InPaV₂O₈ (I4̄) by r²SCAN => mean Bader charge (In) 2.06 e, mean Bader charge (Pa) 3.04 e, mean Bader charge (V) 2.15 e, mean Bader charge (O) -1.18 e
Sr₃Ga₄ (Immm) by r²SCAN => mean Bader charge (Sr) 1.33 e, mean Bader charge (Ga) -0.99 e
NbRhPt₄ (Cmmm) by r²SCAN => mean Bader charge (Nb) 1.72 e, mean Bader charge (Rh) -0.15 e, mean Bader charge (Pt) -0.39 e
Rb2LuSi4O10F (P21/m) by r²SCAN => mean Bader charge (Rb) 0.89 e, mean Bader charge (Lu) 2.32 e, mean Bader charge (Si) 3.34 e, mean Bader charge (O) -1.66 e, mean Bader charge (F) -0.82 e
LiTmSn (P6₃mc) by r²SCAN => mean Bader charge (Li) 0.84 e, mean Bader charge (Tm) 1.46 e, mean Bader charge (Sn) -2.30 e
Ta3Mo2Pd (P4/mmm) by r²SCAN => mean Bader charge (Ta) 0.78 e, mean Bader charge (Mo) -0.57 e, mean Bader charge (Pd) -1.19 e
Nb9W (P21/m) by r²SCAN => mean Bader charge (Nb) 0.10 e, mean Bader charge (W) -0.91 e
C4H8AsOPS2 (P-1) by r2SCAN+rVV10 => mean Bader charge (C) -0.37 e, mean Bader charge (H) 0.07 e, mean Bader charge (As) 0.68 e, mean Bader charge (P) 2.44 e, mean Bader charge (O) -1.50 e, mean Bader charge (S) -0.35 e